{"formula": "near-interface C interstitial in nitrided SiO₂/4H-SiC on the polar faces", "case": "1.8 Å into the amorphous SiO2 from interface 1, the Si face, (0001), of 4H-SiC against nitrided SiO2, bonded to 1 C + 1 H at charge +2, bonded to 1 C + 2 Si at charge -2", "xc": "HSE06", "remark": "one site in one model; its rebonding leaves an atom further out short of a bond; the defect moves or rebonds away from this site; not converged with the cell's size; this method missed its lab check", "transition level above valence band of 4H-SiC (+2/0) [eV]": 0.59, "transition level below conduction band of 4H-SiC (+2/0) [eV]": 2.54, "transition level above valence band of amorphous SiO2 (+2/0) [eV]": 3.13, "transition level below conduction band of amorphous SiO2 (+2/0) [eV]": 4.34}